K₃ZnF₆ [P1̄]
functional: r²SCAN
remark: doubtful: a missing or small moment may come from starting with too little spin, or none
density of states within about 0.2 eV of the Fermi energy: 1.011 states/eV per atom

TiIrCo2 [P4/mmm], on the lattice of TiIrPt2
functional: rMS-RPBEl
density of states within about 0.2 eV of the Fermi energy: 0.648 states/eV per atom
Fermi velocity averaged over the Fermi surface: 3.036 10⁵ m/s
degree of spin polarisation around EF: -71.05 %
largest single-site spin moment (m_max): 1.672 μB

TaVPt₆ [Cmmm], (001) plane strained biaxially by +2.4%
functional: HSE06
density of states within about 0.2 eV of the Fermi energy: 0.423 states/eV per atom
degree of spin polarisation around EF: 21.05 %
largest single-site spin moment (m_max): 1.819 μB
strain energy: 26.18 meV per atom
average in-plane stress (σxx + σyy)/2 (tensile > 0): 10.96 GPa

AgIn2Sb [Cm]
functional: BEEF-vdW
density of states within about 0.2 eV of the Fermi energy: 0.506 states/eV per atom

B19 TiAu [Pmma], +1% biaxial strain in the (001) plane
functional: r²SCAN
remark: doubtful: the average over energy may be far from the value at the Fermi level itself, and can even change the other way
density of states within about 0.2 eV of the Fermi energy: 0.749 states/eV per atom

PdPt₂Bi₂ [R3̄m], (0001) plane strained biaxially by +2%
functional: LDA
density of states within about 0.2 eV of the Fermi energy: 0.448 states/eV per atom
strain energy: 8.463 meV per atom
average in-plane stress (σxx + σyy)/2 (tensile > 0): 3.206 GPa

LaTaNbAu2 [I-4m2]
functional: HSE06
density of states within about 0.2 eV of the Fermi energy: 0.954 states/eV per atom

Ti₃S [R3̄c]
functional: rev-vdW-DF2
density of states within about 0.2 eV of the Fermi energy: 1.057 states/eV per atom

beta1-Cu3Al [Fm-3m], +2% uniaxial strain along [001]
functional: PBEsol
density of states within about 0.2 eV of the Fermi energy: 0.266 states/eV per atom
Fermi velocity averaged over the Fermi surface: 11.79 10⁵ m/s

Cu2PbTe3 [Imm2]
functional: LDA
density of states within about 0.2 eV of the Fermi energy: 0.569 states/eV per atom

Co3Ge [Pm-3m]
functional: r2SCAN+SOC
density of states within about 0.2 eV of the Fermi energy: 1.446 states/eV per atom
largest single-site spin moment (m_max): 1.680 μB
highest atom-resolved orbital moment mL in absolute value: 0.103 μB

ScPdCuGe₂ [I4̄m2], -3.6% biaxial strain parallel to (001), zero out-of-plane strain
functional: optB86b-vdW
density of states within about 0.2 eV of the Fermi energy: 0.367 states/eV per atom
strain energy: 35.48 meV per atom
average in-plane stress (σxx + σyy)/2 (tensile > 0): -10.29 GPa

PbGe₃Si [Imm2], [010] axis strained uniaxially by +1.5%
functional: r²SCAN
density of states within about 0.2 eV of the Fermi energy: 0.063 states/eV per atom
strain energy: 1.552 meV per atom
tension-positive uniaxial stress: 1.295 GPa

Ta4WCr [P4/mmm]
functional: PBEsol
density of states within about 0.2 eV of the Fermi energy: 1.055 states/eV per atom
GH: 49.84 GPa
Young's modulus (Voigt–Reuss–Hill average): 139.4 GPa
single-crystal elastic constant C11: 347.2 GPa
single-crystal elastic constant C12: 172.9 GPa
single-crystal elastic constant C13: 173.9 GPa

LaTiIr₂Ga [I4̄m2]
functional: LDA
density of states within about 0.2 eV of the Fermi energy: 0.855 states/eV per atom

Ti3Ni3GeSi2 [P-62m], on the lattice of Ti3Pd3GeSi2
functional: PBEsol
density of states within about 0.2 eV of the Fermi energy: 0.661 states/eV per atom

PTe [I4/mmm]
functional: r²SCAN
density of states within about 0.2 eV of the Fermi energy: 0.373 states/eV per atom
Fermi velocity averaged over the Fermi surface: 10.76 10⁵ m/s

LuAgSn [P63mc]
functional: HSE12
density of states within about 0.2 eV of the Fermi energy: 0.099 states/eV per atom

TiGaTa2C4 [P2/m]
functional: vdW-DF2
density of states within about 0.2 eV of the Fermi energy: 0.260 states/eV per atom

ZrHf₂W [P4/mmm]
functional: PBEsol
density of states within about 0.2 eV of the Fermi energy: 1.419 states/eV per atom
Fermi velocity averaged over the Fermi surface: 3.789 10⁵ m/s
GH: 48.37 GPa
Young's modulus (Voigt–Reuss–Hill average): 128.8 GPa
single-crystal elastic constant C11: 202.6 GPa
single-crystal elastic constant C12: 96.30 GPa

MnAgZnIn [P4mm]
functional: LDA
remark: doubtful: it relaxed to a cell whose proportions differ from the given one's by over 8%
density of states within about 0.2 eV of the Fermi energy: 0.456 states/eV per atom
Fermi velocity averaged over the Fermi surface: 3.929 10⁵ m/s
degree of spin polarisation around EF: -21.73 %
largest single-site spin moment (m_max): 2.268 μB

LaYAuZn [F4̄3m]
functional: AM05
density of states within about 0.2 eV of the Fermi energy: 0.873 states/eV per atom
Fermi velocity averaged over the Fermi surface: 4.020 10⁵ m/s

Mg₂CdPt₃Zn₂ [Immm]
functional: rev-vdW-DF2
density of states within about 0.2 eV of the Fermi energy: 0.267 states/eV per atom

VCu₃ [Fm3̄m]
functional: AM05
density of states within about 0.2 eV of the Fermi energy: 0.545 states/eV per atom
Fermi velocity averaged over the Fermi surface: 2.749 10⁵ m/s

Ti₂PtAl₃ [R3̄m]
functional: r²SCAN
remark: doubtful: a missing or small moment may come from starting with too little spin, or none
density of states within about 0.2 eV of the Fermi energy: 0.859 states/eV per atom

PdAu₄Sn [C2/m], +2.25% biaxial strain parallel to (010), zero out-of-plane strain
functional: optB86b-vdW
density of states within about 0.2 eV of the Fermi energy: 0.367 states/eV per atom

HfWSSe₃ [P3m1]
functional: LDA
density of states within about 0.2 eV of the Fermi energy: 0.225 states/eV per atom

CaPtSiGe₂ [I4mm]
functional: r²SCAN
density of states within about 0.2 eV of the Fermi energy: 0.310 states/eV per atom
direction-averaged Drude plasma frequency: 5.078 eV
unscreened plasma energy in the basal plane: 5.295 eV
intraband plasma energy for polarisation parallel to the c axis: 4.614 eV
direction-averaged ρλ: 15.98 10⁻¹⁶ Ω m²
bulk resistivity × MFP, basal plane: 15.17 10⁻¹⁶ Ω m²

ordered In₀.₇₅Ga₀.₂₅As₀.₅Sb₀.₅ [C2/m]
functional: r2SCAN-L
density of states within about 0.2 eV of the Fermi energy: 0.539 states/eV per atom

Rh₂Sn₃Pb [Fmm2]
functional: BEEF-vdW
density of states within about 0.2 eV of the Fermi energy: 0.477 states/eV per atom

La₂PtPb₃ [Imm2]
functional: HISS
density of states within about 0.2 eV of the Fermi energy: 0.455 states/eV per atom

HfTa3P2 [I4mm]
functional: r²SCAN
density of states within about 0.2 eV of the Fermi energy: 0.502 states/eV per atom
direction-averaged Drude plasma frequency: 4.544 eV
unscreened plasma energy in the basal plane: 4.512 eV
intraband plasma energy for polarisation parallel to the c axis: 4.608 eV
direction-averaged ρλ: 12.87 10⁻¹⁶ Ω m²
bulk resistivity × MFP, basal plane: 13.22 10⁻¹⁶ Ω m²